First-principles data

* ordered Sc0.5In0.5N (P4/mmm): PBEsol electron effective mass m* 0.09 m_0